First-principles data

We ran one-shot HSE06 on r2SCAN+rVV10 orbitals and geometries on a free-standing (-111) film of 6 cation layers cut from monoclinic (P21/c) HfO2 (bare, doped with 1 Ba for Hf and 1 O vacancy per 44 Å² cell, dopants in the outermost cation layer) (remark: the same calculation in r2SCAN+rVV10 missed its lab check) and found that its segregation energy from the film's middle (negative if favorable) is -3.306 eV per Ba.